Computed values

Task: estimate the DFT (PBEsol) result for orthorhombic IrSrO3.
Answer: mass density 9.00 g/cm^3, energy above the convex hull of competing phases 50 meV per atom and D(E_F) 0.74 per eV per atom

Q: What does r2SCAN meta-GGA give for tetragonal zinc orthotitanate in #122?
A: The mass density is 4.60 g/cm^3, the energy above the convex hull of competing phases is 53 meV per atom and the E_coh per atom is 5.03 eV atom⁻¹.
When Zn2TiO4 (spinel, Fd-3m) is measured, the density is 5.12 g/cm³.

Task: estimate the r2SCAN meta-GGA result for monoclinic mercury cadmium oxide (HgCdO2) in #12.
Answer: mass density 8.82 g/cm^3, energy above the convex hull of competing phases -17 meV per atom and E_coh per atom 2.64 eV atom⁻¹

Task: estimate the r2SCAN meta-GGA result for tetragonal Na2KBN2 in #139.
Answer: mass density 2.28 g/cm^3, energy above the convex hull of competing phases -36 meV per atom and E_coh per atom 3.79 eV atom⁻¹

Q: What does r2SCAN meta-GGA give for monoclinic zirconium nickel nitride (Zr6Ni2N) in #12?
A: The mass density is 6.96 g/cm^3, the energy above the convex hull of competing phases is 11 meV per atom, the E_coh per atom is 6.02 eV atom⁻¹ and the D(E_F) is 0.73 per eV per atom.

Q: What does r2SCAN meta-GGA give for argutite (germanium dioxide)?
A: The mass density is 6.19 g/cm^3, the energy above the convex hull of competing phases is -471 meV per atom and the E_coh per atom is 4.97 eV atom⁻¹.
In experiments on GeO2 (P42/mnm), the density is 6.239 g/cm³ (α, tetragonal, 293 K) and the cohesive energy is 340.9 kcal/mol (rutile).

Q: What does r2SCAN meta-GGA give for cubic lanthanum in #229?
A: The mass density is 6.03 g/cm^3, the E_coh per atom is 3.83 eV atom⁻¹ and the D(E_F) is 1.463 per eV per atom.
As measured, it has a density of 5.962 g/cm³ (γ, bcc, high-temperature phase, actual measurement temperature unclear). As measured, La (P63/mmc) has a cohesive energy of 4.38 eV per atom (standard sublimation enthalpy).

Task: estimate the r2SCAN meta-GGA result for monoclinic indium iridium vanadium oxide (In12IrV3O28) in #8.
Answer: mass density 6.80 g/cm^3, energy above the convex hull of competing phases 73 meV per atom and E_coh per atom 4.81 eV atom⁻¹

Q: What does r2SCAN meta-GGA give for triclinic HgAg2GeTe2S2 in #1?
A: The mass density is 6.13 g/cm^3, the energy above the convex hull of competing phases is 46 meV per atom and the E_coh per atom is 2.76 eV atom⁻¹.

Q: What does r²SCAN+rVV10 give for Na6LiBa2 in P-3m1?
A: The mass density is 1.83 g/cm^3, the energy above the convex hull of competing phases is 28 meV per atom, the E_coh per atom is 1.41 eV atom⁻¹ and the D(E_F) is 0.52 per eV per atom.

Q: What does r2SCAN meta-GGA give for orthorhombic Sc-Rh compound Sc6Rh5 in #71?
A: The mass density is 6.64 g/cm^3, the energy above the convex hull of competing phases is 30 meV per atom, the E_coh per atom is 5.62 eV atom⁻¹ and the D(E_F) is 0.48 per eV per atom.

Task: estimate the DFT-LDA result for Ta4Nb2C5 in C2/m.
Answer: mass density 12.58 g/cm^3, energy above the convex hull of competing phases 4 meV per atom and D(E_F) 0.33 per eV per atom

Q: What does r2SCAN meta-GGA give for tetragonal Zr-Cu-Al compound Zr4CuAl in #123?
A: The mass density is 6.30 g/cm^3, the energy above the convex hull of competing phases is 65 meV per atom, the E_coh per atom is 5.24 eV atom⁻¹ and the D(E_F) is 0.83 per eV per atom.

Task: estimate the r²SCAN+rVV10 result for Bi16Ge16TcTe47 in P1.
Answer: mass density 6.55 g/cm^3, energy above the convex hull of competing phases 50 meV per atom and E_coh per atom 3.02 eV atom⁻¹

Task: estimate the r²SCAN+rVV10 result for Ga4GeAs2Te in I-42m.
Answer: mass density 5.37 g/cm^3, energy above the convex hull of competing phases 15 meV per atom and E_coh per atom 3.41 eV atom⁻¹

Q: What does r2SCAN meta-GGA give for orthorhombic yttrium tin silicide (Y15SnSi16) in #35?
A: The mass density is 4.54 g/cm^3, the energy above the convex hull of competing phases is 45 meV per atom, the E_coh per atom is 5.18 eV atom⁻¹ and the D(E_F) is 0.45 per eV per atom.

Task: estimate the r²SCAN+rVV10 result for PbMgI4 in P2/m.
Answer: mass density 5.31 g/cm^3, energy above the convex hull of competing phases 19 meV per atom and E_coh per atom 2.75 eV atom⁻¹

Task: estimate the r²SCAN+rVV10 result for Rb2Pb2Te3 in I213.
Answer: mass density 5.94 g/cm^3, energy above the convex hull of competing phases 26 meV per atom and E_coh per atom 2.96 eV atom⁻¹

Task: estimate the r²SCAN+rVV10 result for MnIn24As7Te24 in P1.
Answer: mass density 5.70 g/cm^3, energy above the convex hull of competing phases 78 meV per atom, E_coh per atom 2.99 eV atom⁻¹ and D(E_F) 0.00 per eV per atom

Q: What does HSE06 hybrid DFT give for orthorhombic titanium ruthenium vanadium oxide (Ti7RuV16O32) in #23?
A: The mass density is 4.76 g/cm^3 and the energy above the convex hull of competing phases is 88 meV per atom.

Task: estimate the r2SCAN meta-GGA result for LuFeAl in Amm2.
Answer: mass density 8.22 g/cm^3, energy above the convex hull of competing phases 2 meV per atom, E_coh per atom 4.52 eV atom⁻¹ and D(E_F) 0.53 per eV per atom

Q: What does r²SCAN+rVV10 give for cubic sodium lead selenide (NaPb31Se32) in #221?
A: The mass density is 8.11 g/cm^3, the energy above the convex hull of competing phases is 1 meV per atom, the E_coh per atom is 3.55 eV atom⁻¹ and the D(E_F) is 0.14 per eV per atom.

Task: estimate the r2SCAN meta-GGA result for monoclinic La-Rh-Au compound La6Rh3Au in #11.
Answer: mass density 7.49 g/cm^3, energy above the convex hull of competing phases 10 meV per atom, E_coh per atom 5.04 eV atom⁻¹ and D(E_F) 0.57 per eV per atom

Q: What does r2SCAN meta-GGA give for orthorhombic copper germanium sulfide in #44?
A: The mass density is 4.47 g/cm^3, the energy above the convex hull of competing phases is 11 meV per atom and the E_coh per atom is 3.83 eV atom⁻¹.
In experiments on Cu2GeS3 (tetragonal), the density is 4.43 g/cm³ (300 K, low-temperature allotrope).

Q: What does r²SCAN+rVV10 give for orthorhombic strontium thulium indium selenide (Sr2TmInSe5) in #36?
A: The mass density is 5.82 g/cm^3 and the energy above the convex hull of competing phases is 10 meV per atom.

Q: What does r2SCAN meta-GGA give for orthorhombic magnesium hafnium bismuth nitride (Mg15Hf48BiN16) in #42?
A: The mass density is 10.94 g/cm^3, the energy above the convex hull of competing phases is 101 meV per atom, the E_coh per atom is 5.87 eV atom⁻¹ and the D(E_F) is 0.55 per eV per atom.

Task: estimate the r2SCAN meta-GGA result for tetragonal titanium molybdenum carbide (Ti4MoC4) in #87.
Answer: mass density 5.54 g/cm^3, energy above the convex hull of competing phases 66 meV per atom, E_coh per atom 6.90 eV atom⁻¹ and D(E_F) 0.41 per eV per atom

Q: What does r2SCAN meta-GGA give for Ca2NiN2 in I4/mmm?
A: The mass density is 3.63 g/cm^3, the energy above the convex hull of competing phases is -55 meV per atom and the E_coh per atom is 4.53 eV atom⁻¹.

Task: estimate the r²SCAN+rVV10 result for BiScO4 in I41md.
Answer: mass density 6.85 g/cm^3, energy above the convex hull of competing phases 40 meV per atom and E_coh per atom 5.21 eV atom⁻¹

Q: What does r2SCAN meta-GGA give for ScGa3N4 in Cm?
A: The mass density is 5.31 g/cm^3, the energy above the convex hull of competing phases is 135 meV per atom and the E_coh per atom is 4.86 eV atom⁻¹.

Task: estimate the r2SCAN meta-GGA result for AgMg2InSe4 in Pmn21.
Answer: mass density 4.49 g/cm^3, energy above the convex hull of competing phases 7 meV per atom and E_coh per atom 3.35 eV atom⁻¹

Q: What does r2SCAN meta-GGA give for monoclinic ReSi17N24 in #6?
A: The mass density is 3.73 g/cm^3, the energy above the convex hull of competing phases is 80 meV per atom and the E_coh per atom is 5.94 eV atom⁻¹.